Simulation summary

gas-phase reaction W(vtms)(CO)5 → W(vtms)(CO)4 + CO, vtms: vinyltrimethylsilane / a collision-limit estimate on PBE0-D3(BJ) (remark: not checked against measurements) / log10(k∞,max/s⁻¹) at 200 °C 2.1 / log10(k∞,max/s⁻¹) at 300 °C 4.8 / log10(k∞,max/s⁻¹) at 400 °C 6.7
gas-phase reaction AlCl2(OSiH3) → AlCl2 + OSiH3 / a collision-limit estimate on ωB97M(2)//PBE0-D3(BJ) (remark: not checked against measurements) / log10(k∞,max/s⁻¹) at 200 °C -42.9 / log10(k∞,max/s⁻¹) at 300 °C -32.2 / log10(k∞,max/s⁻¹) at 400 °C -24.7
gas-phase reaction GaCp → Ga + Cp / a collision-limit estimate on CCSD(T)//PBE0-D3(BJ) (remark: not checked against measurements) / log10(k∞,max/s⁻¹) at 200 °C -21.6 / log10(k∞,max/s⁻¹) at 300 °C -14.8 / log10(k∞,max/s⁻¹) at 400 °C -10.0
gas-phase reaction Mo(iPrCp)2H2 → Mo(iPrCp)H2 + iPrCp / a collision-limit estimate on ωB97M(2)//PBE0-D3(BJ) (remark: not checked against measurements; far from the other functionals; a ground state's spin is unsure) / log10(k∞,max/s⁻¹) at 200 °C -36.5 / log10(k∞,max/s⁻¹) at 300 °C -25.9 / log10(k∞,max/s⁻¹) at 400 °C -18.5
the gas-phase reaction WCl5(OSiMe3) → WCl5 + OSiMe3 / a collision-limit estimate on r²SCAN-D4//PBE0-D3(BJ) (remark: not checked against measurements; spin-orbit coupling is treated only roughly) / log10(k∞,max/s⁻¹) at 200 °C -18.6 / log10(k∞,max/s⁻¹) at 300 °C -11.9 / log10(k∞,max/s⁻¹) at 400 °C -7.2
the gas-phase reaction SnCl3(OtBu) → SnCl2(OtBu) + Cl / a collision-limit estimate on ωB97M-V//PBE0-D3(BJ) (remark: not checked against measurements) / log10(k∞,max/s⁻¹) at 200 °C -22.0 / log10(k∞,max/s⁻¹) at 300 °C -15.2 / log10(k∞,max/s⁻¹) at 400 °C -10.4
gas-phase reaction Ir(hfac)(cod) → Ir(hfac) + cod, cod: 1,5-cyclooctadiene, hfac: hexafluoroacetylacetonato / a collision-limit estimate on PBE0-D3(BJ) (remark: not checked against measurements) / log10(k∞,max/s⁻¹) at 200 °C -33.6 / log10(k∞,max/s⁻¹) at 300 °C -24.1 / log10(k∞,max/s⁻¹) at 400 °C -17.4
gas-phase reaction [InH2Br]2 → 2 InH2Br / a collision-limit estimate on ωB97M-V//PBE0-D3(BJ) (remark: not checked against measurements) / log10(k∞,max/s⁻¹) at 200 °C 4.4 / log10(k∞,max/s⁻¹) at 300 °C 6.7 / log10(k∞,max/s⁻¹) at 400 °C 8.3
gas-phase reaction HfCl4(PH3) → HfCl4 + PH3 / a collision-limit estimate on ωB97M(2)//PBE0-D3(BJ) (remark: not checked against measurements) / log10(k∞,max/s⁻¹) at 200 °C 12.3
gas-phase reaction Cr(mmp)3 → Cr(mmp)2 + mmp, mmp: 1-methoxy-2-methyl-2-propoxo / a collision-limit estimate on ωB97M-V//PBE0-D3(BJ) (remark: not checked against measurements) / log10(k∞,max/s⁻¹) at 200 °C -13.2 / log10(k∞,max/s⁻¹) at 300 °C -7.1 / log10(k∞,max/s⁻¹) at 400 °C -2.7
gas-phase reaction Fe(CO)4(NH3) → Fe(CO)4 + NH3 / a collision-limit estimate on r²SCAN-D4//PBE0-D3(BJ) (remark: not checked against measurements; a ground state's spin is unsure) / log10(k∞,max/s⁻¹) at 200 °C 6.8 / log10(k∞,max/s⁻¹) at 300 °C 8.9 / log10(k∞,max/s⁻¹) at 400 °C 10.3
the gas-phase reaction SnCl4 → SnCl3 + Cl / a collision-limit estimate on ωB97M-V//PBE0-D3(BJ) (remark: not checked against measurements) / log10(k∞,max/s⁻¹) at 200 °C -20.8 / log10(k∞,max/s⁻¹) at 300 °C -14.1 / log10(k∞,max/s⁻¹) at 400 °C -9.4